r2SCAN with the gap of HSE06, with independent particles gives indium monochloride (No. 225) an imaginary part of the film's refractive index at 193 nm of 1.81 and a film refractive index at 193 nm of 1.27. r2SCAN+rVV10, with independent particles predicts that Ti4GeN3 (No. 194) has an imaginary part of the film's refractive index at 193 nm of 2.06 and a film refractive index at 193 nm of 2.13.